[DFT-r2SCAN] Na2Si2O5 (Ccc2, No. 37): density = 2.45 g/cm³, energy above competing phases = 17 meV/atom, cohesive energy = 5.57 eV/atom [experiment: Na2Si2O5 (phase not stated): density 2.496 g/cm³]
[optB86b-vdW] LiOH·H2O (C2/m): density = 1.26 g/cm³, energy above competing phases = 61 meV/atom [experiment: LiOH(H2O) (monoclinic, C2/m): density 1510 kg/m³ (298 K)]
[DFT-PBE] rock-salt PbSe (Fm-3m): density = 7.91 g/cm³, energy above competing phases = -321 meV/atom, cohesive energy = 3.35 eV/atom [experiment: density 8.1 g/cm³ (clausthalite, cubic, single crystal), cohesive energy 523 kJ/mol (heats of formation)]
[DFT-r2SCAN] Be4UN4 (I4/m, No. 87): density = 7.19 g/cm³, energy above competing phases = 114 meV/atom, cohesive energy = 5.63 eV/atom
[DFT-PBE] NaBi3S5 (C2/m, No. 12): density = 5.68 g/cm³, cohesive energy = 3.20 eV/atom
[DFT-PBE] CsRbAu2 (P-62m, No. 189): density = 5.54 g/cm³, energy above competing phases = 27 meV/atom, cohesive energy = 2.18 eV/atom
[r²SCAN+U] Mn2FeMoO6 (R3, No. 146): density = 5.36 g/cm³, energy above competing phases = 48 meV/atom
[DFT-r2SCAN] GdAu2 (I4/mmm, No. 139): density = 14.23 g/cm³, energy above competing phases = -65 meV/atom, cohesive energy = 4.47 eV/atom, states at Fermi level = 0.40 per eV per atom
[DFT-r2SCAN] Lu2BiGaO6 (Cmc21): density = 8.98 g/cm³, energy above competing phases = 52 meV/atom, cohesive energy = 5.82 eV/atom
[r²SCAN+U] Li5Ni8Al5O18 (Pm): density = 4.84 g/cm³, energy above competing phases = 37 meV/atom
[r²SCAN+U] SrLaFeO4 (I4mm, No. 107): density = 6.04 g/cm³
[DFT-r2SCAN] KLiF2 (I-42d, No. 122): density = 2.53 g/cm³, energy above competing phases = 53 meV/atom, cohesive energy = 4.04 eV/atom
[DFT-PBE] A15 Nb3Sn (Pm-3n): density = 8.77 g/cm³, energy above competing phases = -90 meV/atom, cohesive energy = 6.21 eV/atom, states at Fermi level = 1.91 per eV per atom [experiment: density 8.92 g/cm³]
[r²SCAN+rVV10] RbInSe2 (I-42d, No. 122): density = 4.51 g/cm³, cohesive energy = 3.29 eV/atom
[r²SCAN+rVV10] Ca4SbPO (P4/nmm, No. 129): density = 3.21 g/cm³, energy above competing phases = 71 meV/atom, cohesive energy = 4.41 eV/atom
[r²SCAN+U] CoRh(BO3)2 (R-3, No. 148), spin polarization neglected: density = 5.52 g/cm³